Simulation summary

Task: estimate the r²SCAN+SOC result for the (100) surface of Sc5GeTe5 (space group C2/m) (12.1 Å slab) (remark: doubtful: it includes the strain energy of another functional's geometry).
Answer: surface energy γ 0.9 J m⁻²